HSE06@PBE run on ordered Hf0.5Zr0.5GeO4 [I-4], neutral missing oxygen atom (v_{O}) (site 1 of 2), 24-atom supercell finished: computed maximum bandgap in the neighbourhood of the Fermi energy = 3.920 eV, computed HOMO-LUMO energy gap ΔE_HL = 3.920 eV
DFT-PBE run on Cu2Sb-type diiron arsenide, (100) facet, 3.7 Å thick layer finished: surface energy = 1.11 J/m^2